Compound, System, Method, Remark, Result
aqueous cleavage of the Si-O bond of Si(OH)2-O in the ring Si(OH)2O(SiH2O) (a cluster model of strained SiO2) by two HF, "3 further explicit waters, etchant at 1 mol/L, its parts already together, associative path", ωB97M-V/C-PCM//B3LYP-D4, "this method missed its lab check; in ωB97M-V/SMD it lies below a neighboring minimum, so is no barrier from that side", free energy at 25 °C of the transition state TS2 for Si–O cleavage with 3-fold H transfer relative to the reactants at infinite separation -5.9 kJ/mol
"the aqueous cleavage of the Si-Si bond of Si(OH)2-Si on an edge of a ten-atom cage cut from silicon and capped with H, as on a (100) face (a cluster model of silicon) by NH2O⁻", "3 further explicit waters, etchant at 1 mol/L, associative path", ωB97M-V/SMD//B3LYP-D4, "this method missed its lab check; in ωB97M-V/SMD it lies below a neighboring minimum, so is no barrier from that side", "ΔG(TS2, Si–Si cleavage) vs. separated reactants at 25 °C -19.7 kJ/mol"
Si–O bond cleavage in the silicon oxynitride cluster model Si(OSiH₃)₂(NH₂)-OSiH₃ by H₃PO₄ in aqueous solution, "3 further explicit waters, etchant at 1 mol/L, associative path", ωB97M-V/SMD//B3LYP-D4, "this method missed its lab check; no saddle was found, so a constrained structure stands in for it", "relative Gibbs energy of TS2 (Si-O cleavage and H transfer, 25 °C, separated reactants = 0) 31.8 kJ/mol"
"Ge-Si bond oxidation by H₂O₂ + HF in water (SiGe, cluster model GeH(OH)₂-SiH₃)", "3 further explicit waters, etchant at 1 mol/L, its parts already together, multistep oxidation", PBE0-D3(BJ)/SMD//B3LYP-D4, "this method missed its lab check; no saddle was found, so a constrained structure stands in for it", "Gibbs free energy of TS2 (Si–O bond formation) relative to the separated reactants at 25 °C 22.4 kJ/mol; ΔG_TS4 relative to the sum of the isolated reactants (Si-F scission, T = 25 °C) 42.2 kJ/mol"